{"formula": "6-atom Bi cluster on the bare (001) surface of tetragonal, β-Mo2N-type W2N", "case": "most favorable stacked or standing-up configuration", "xc": "PBEsol", "remark": "the surface is metastable, as it has a lower form", "minimum Bi–Bi distance within the cluster [Å]": 2.86, "shortest interatomic distance to W in the surface [Å]": 2.93, "net Bader charge of the cluster [e]": -0.70, "total Hirshfeld spin moment of the cluster [μ_B]": 0.0, "adhesion energy of the cluster to the support, without cluster relaxation energy (positive = attractive) [eV]": 14.30}
{"formula": "dried amorphous SiO2 with 1.4 × 10¹⁴ free OH/cm² and strained, exposed surface Si", "case": "reaction HfCl4 → HfCl3* + Cl*, 1.45 nm² periodic slab model", "xc": "ωB97M-V//r2SCAN+rVV10", "remark": "r2SCAN+rVV10 missed its lab check on barriers; one patch of a glass that a learned potential made; other bonds change too; the slab has a lower form", "ΔE‡ (from the adsorbed state) [eV]": 0.99, "apparent activation energy relative to the separated reactants [eV]": -0.31, "greatest barrier out of a local minimum on the reaction path [eV]": 1.27}
{"formula": "gas-phase ion-pair formation e⁻ + TaCl4(OEt) → TaCl3(OEt)⁺ + Cl⁻ + e⁻", "xc": "ωB97M-V//ωB97X-D3(BJ)", "remark": "not checked against measurements", "thermochemical reaction threshold ΔE(0 K) [eV]": 6.66}
{"formula": "anatase TiO2 with 1 Mg for Ti and 1 interstitial Mg in 8 formula units", "case": "lowest arrangement found, stress-free", "xc": "r2SCAN+rVV10", "remark": "this method missed its lab check; these methods wrongly put other TiO2 phases below rutile", "ΔE_tot w.r.t. the rutile-type phase [meV per formula unit]": -37.3}